{"formula": "the reaction 1/2 [RuF5]2(g) + 5/4 SiH4(g) → Ru(s) + 5/4 SiF4(g) + 5/2 H2(g)", "xc": "optB88-vdW//rev-vdW-DF2", "remark": "this method missed its lab check, putting depositions too far uphill", "reaction free energy at 200 °C with each gas at 1 bar [eV]": -10.87, "reaction free energy at 300 °C with each gas at 1 bar [eV]": -11.09, "reaction free energy at 400 °C with each gas at 1 bar [eV]": -11.30}